Si2PF11 in Cm, monoclinic, element: P
functional: BSE on r2SCAN
redshift of the first phosphorus K-edge peak from the conduction band onset by the Bethe-Salpeter equation: 6.7 eV
linear dichroism in P K-edge XAS: 1.895 Mb